{"formula": "orthorhombic Sc₂SiSe(010) slab", "sg": "#63", "case": "t_film = 10.4 Å", "xc": "MS0", "density of states within about 0.2 eV of the Fermi energy [states/eV per atom]": 0.423}
{"formula": "tetragonal Nb₆VPd(100) slab", "sg": "#139", "case": "t_film = 4.6 Å", "xc": "SG4", "remark": "doubtful", "density of states within about 0.2 eV of the Fermi energy [states/eV per atom]": 1.370}
{"formula": "hexagonal SnAs (tin arsenide)", "sg": "#194", "case": "(101̄0) facet, t_film = 6.9 Å", "xc": "r2SCAN+D3(BJ)", "remark": "doubtful", "density of states within about 0.2 eV of the Fermi energy [states/eV per atom]": 0.372}
{"formula": "monoclinic VTaO₄(010) slab", "sg": "#14", "case": "t_film = 4.7 Å", "xc": "DFT-LDA", "density of states within about 0.2 eV of the Fermi energy [states/eV per atom]": 0.461, "electron spin polarization in an energy window around E_F [%]": 100, "maximum site-projected spin moment [Bohr magnetons]": 1.700}
{"formula": "tetragonal Co₂PdSi₂(100) slab", "sg": "#127", "case": "t_film = 13.2 Å", "xc": "r2SCAN-L", "density of states within about 0.2 eV of the Fermi energy [states/eV per atom]": 0.658}
{"formula": "trigonal Mn₂PtNi₉(0001) slab", "sg": "#164", "case": "t_film = 18.4 Å", "xc": "DFT (PBEsol)", "density of states within about 0.2 eV of the Fermi energy [states/eV per atom]": 1.234, "maximum site-projected spin moment [Bohr magnetons]": 3.684}
{"formula": "La2Sb", "sg": "P4/nmm", "case": "(101) surface, 16.4 Å film", "xc": "mBEEF", "density of states within about 0.2 eV of the Fermi energy [states/eV per atom]": 1.181}
{"formula": "tetragonal Ag₃Cu₂", "sg": "#99", "xc": "HSE06 hybrid DFT", "density of states within about 0.2 eV of the Fermi energy [states/eV per atom]": 0.245}